DFT results

According to PBEsol+DMFT at 600 K, paramagnetic, Ag1 As2 O6 [C2/m] (double counting: following, kelvin: 600) has a gap of the paramagnet by DMFT of 2.0 eV, a paramagnet's largest lasting local moment along one axis by DMFT of 0.8 μB and a largest instantaneous local moment along one axis by DMFT of 0.90 μB.
At the r²SCAN level, EuCN2 (europium(II) carbodiimide) [Pnma] shows a formation energy of -0.93 eV/atom.
At the GGA-PBE level, Li2MnSiO4 (lithium manganese orthosilicate) [Pc] shows a density of 3.06 g/cm³, an energy above competing phases of 6 meV/atom and a cohesive energy of 5.27 eV/atom.
At the r2SCAN+U level, Rb3Mo2F9 (rubidium molybdenum fluoride) [R3m] shows a magnetic moment of 0.00 μB/atom.
According to r2SCAN+rVV10, NdInSb2 [C2221] has a density of 7.35 g/cm³, an energy above competing phases of 50 meV/atom and a states at Fermi level of 0.25 per eV per atom.
According to G0W0 from r2SCAN, before the exciton, Ca2 N5 P1 W1 [Cc] has a calculated band gap by G0W0, before the exciton of 3.84 eV.
According to r²SCAN, BeSiP2 [P-4m2] has a magnetic moment of 0.00 μB/atom.
According to r²SCAN, SrMn2Ge2 (strontium manganese germanide) [I4/mmm] has a density of 5.62 g/cm³, an energy above competing phases of -101 meV/atom, a cohesive energy of 3.72 eV/atom and a states at Fermi level of 0.18 per eV per atom.
At the G0W0 from r2SCAN level, KHSO4 (potassium acid sulfate) [P212121] shows a least direct gap by G0W0 from r2SCAN of 9.48 eV and an excess of the least direct gap over the band gap by G0W0 from r2SCAN of 0.02 eV.
At the r2SCAN+D4 level, rhombohedral silver bismuth diselenide shows a magnetic moment of 0.00 μB/atom.
At the r2SCAN+rVV10 level, Cs2AgCuF8 (cesium silver copper fluoride) [Immm] shows a volume of 16.9 Å³/atom.
According to r2SCAN+rVV10, Na6PS5I [F-43m] has a volume of 28.1 Å³/atom.
According to r²SCAN, LiCaInF6 [P-31c] has a formation energy of -3.36 eV/atom.
At the GGA-PBE level, RbCrCl3 (rubidium chromium chloride) [Pm-3m] shows a density of 3.22 g/cm³, an energy above competing phases of 60 meV/atom, a cohesive energy of 3.26 eV/atom and a states at Fermi level of 0.18 per eV per atom.
According to r²SCAN, FeBeSi [Fdd2] has a shear modulus of 162 GPa and a Young's modulus of 390 GPa.
According to r2SCAN+U, intermetallic LiEu2Ir [Fm-3m] has an energy of the trivalent state above the divalent one of 0.37 eV per ion and a shrinkage in volume from the divalent to the trivalent state of 8.2 %.
According to r2SCAN+rVV10, Cu4 Gd2 Ge1 Si3 [P4/mmm] (remark: the magnetic order is undecided) has a largest atomic moment of 7.06 μB, a size of the spin polarisation at Fermi level of 4 % and a lead of parallel spins over the best other order of 1 meV per magnetic atom.
At the r²SCAN level, LiTaN2 (lithium tantalum nitride) [P63/mmc] (spin polarization neglected) shows a formation energy of -0.91 eV/atom.
According to r2SCANh, YIn(AsO4)2 [I-4m2] has a magnetic moment of 0.00 μB/atom.
According to r2SCAN+U, LaNiO2 (lanthanum nickel oxide) [C2/m] has a magnetic moment of 0.00 μB/atom.
According to r²SCAN, intermetallic ThNiAl3 [I4mm] has a volume of 18.5 Å³/atom.
At the HSE level, KBaLaI6 [Fdd2] shows a calculated band gap of 4.59 eV.
At the r²SCAN level, PbTa2O6 (lead metatantalate) [P-31m] shows a volume of 14.5 Å³/atom.
According to r2SCAN+D4, SbCl5 (antimony(V) chloride) [P63/mmc] has a calculated least direct gap of 2.01 eV.
According to r²SCAN, K1 N1 O1 Si1 [Pca21] has a formation energy of -1.88 eV/atom.
According to r²SCAN, B1 Br10 K3 Zr1 [R3c] has a magnetic moment of 0.00 μB/atom.
According to r²SCAN, Ba2CuPdO4 (barium copper palladium oxide) [P-1] has a magnetic moment of 0.00 μB/atom.
According to r2SCAN+rVV10, F7 Mn1 Sb1 [C2/m] has a largest atomic moment of 4.10 μB, a magnetisation of 0.00 T and a lead of parallel spins over the best other order of -3 meV per magnetic atom.
At the r²SCAN level, Cs2ThMo3O12 (cesium thorium molybdenum oxide) [R3] shows a magnetic moment of 0.00 μB/atom.
According to r²SCAN, C2 Co1 O1 Y4 [P63/mmc] (spin polarization neglected) has a volume of 16.9 Å³/atom.
According to r²SCAN, Sr2Rh3ZnP4 (strontium rhodium zinc phosphide) [C222] has a volume of 18.6 Å³/atom.
At the DD-RSH-CAM with spin-orbit coupling level, Br6 Cs2 Po1 [Fm-3m] shows a calculated band gap of 3.34 eV.